Simulation summary

orthorhombic Ga3Au4Sr2Ge [C222, orthorhombic], zinc dopant on a gallium site (4-fold site), substituted fraction x = 1/9 by r2SCAN => unit-cell parameter a 6.406 angstrom, lattice constant b 6.407 angstrom, cell parameter along the c axis 10.42 angstrom, doped-site bond distance d_avg, averaged over the 4 nearest neighbours 2.648 angstrom, volume change per atom -0.388 %
rhombohedral In2TeSe [R-3m, rhombohedral], phosphorus dopant on a selenium site, substituted fraction x = 1/7 by mBEEF (remark: doubtful: it includes the strain energy of another functional's geometry) => ΔE_sub 0.6 eV